Crystal & Space group & Case & Functional & Remark & Result \\
\hline
gaseous Hf(OMe)4(PMe3) & - & name: tetramethoxo(trimethylphosphine)hafnium & PBE0-D3(BJ)//ωB97X-D3(BJ) & not checked against measurements & vertical ionization potential 8.15 eV; adiabatic ionization potential 7.19 eV \\
acetic acid adsorbed on bare tetragonal SrTiO3(001), SrO-ended & - & adsorbed without dissociation, 0.83/nm² & r²SCAN+rVV10 & the real surface's reconstruction is left out; at best metastable, as a reacted form is lower in r2SCAN+rVV10 & adsorbate net charge from Bader analysis -0.34 e; E$_{vac}$(after adsorption) − E$_{vac}$(before adsorption) 0.39 eV \\
interstitial oxygen in amorphous indium zinc oxide (In:Zn = 1:1) & - & site hosting a peroxo group at defect charge 0, one O having Zn neighbors at 1.96 and 2.09 Å, its partner Zn at 2.06 Å and In at 2.13 Å & HSE06 (relaxed in HSE06) & a learned potential made the glass; not checked against measurements, and a related check on crystals missed; one site in one model & effective correlation energy U_eff -0.79 eV \\
monoclinic zirconium(IV) oxide & No. 14 & strontium–niobium complex (Sr$_\text{Zr}$–Nb$_\text{Zr}$), charge 0, spin 1/2, about C1 symmetry, nucleus: Zr with 7 O at 1.98 to 2.49 Å, 2.1 Å from the atom with the most spin & HSE06 & this charge is never the stable one; the isotropic part lacks core polarization & ⁹¹Zr anisotropic hyperfine coupling constant b (A∥ = a + 2b) -0.91 MHz \\
additional beryllium atom in the amorphous Ru$_{72}$B$_{28}$ matrix & - & geometry-optimized from the largest cavities, site average & PBEsol on r²SCAN geometries & the same calculation in r2SCAN missed its lab check; a learned potential made the glass; single hops understate the barrier to diffusion & lowest single-hop migration barrier 1.35 eV \\
polar orthorhombic hafnium(IV) oxide & No. 29 & titanium atom occupying a hafnium lattice site (Ti$_\text{Hf}$), charge -2, spin 1, about C1 symmetry, nucleus: O with 2 Hf at 2.03 to 2.04 Å and 1 Ti at 2.15 Å, 2.15 Å from the atom with the most spin & HSE06 & the electron may be partly the host's own & ¹⁷O isotropic hyperfine coupling constant 3.63 MHz; anisotropic part b of the ¹⁷O hyperfine interaction (A∥ = a$_{iso}$ + 2b) 0.29 MHz; site spin magnetisation (Voronoi-cell integration) 0.033 electrons; local s-channel spin population (PAW-sphere projection) -0.001 electrons; p-orbital spin population in the atom's PAW sphere -0.003 electrons \\
SiO2 on GaN(1-100) & - & N atom (bonded to 1 Si at 1.76 Å and 3 Ga at 1.93 to 2.00 Å; 2.0 Å from the defect's centre; 0.9 Å into the GaN from the interface) at a Ga dangling bond (backed by three N) (charge 0; spin moment 1 μB; 0.7 Å into the GaN from the interface) in a stack & PBEsol ΔSCF on HSE06 geometries & atoms' shifts narrowly missed their lab check; one small model of the interface; the mean of any spin-split line & N 1s binding energy shift with respect to the same atom without the defect -0.03 eV \\
hydroxylated wurtzite ZnO(0001), with 5.6 bridging OH per nm² & - & C atom (bonded to O and 2 C) of intact adsorbed acetylacetone (enol), coverage 0.92 per nm² & r²SCAN+rVV10 & the slab has an unscreened polarization field; at best metastable, as a reacted form is lower; a bond of the surface opens & C–O bond length 1.28 Å; d$_{min}$(C–C) 1.42 Å; longest C–C bond length 1.50 Å; Δz above the uppermost heavy atom of the adsorbate-free surface 1.2 Å \\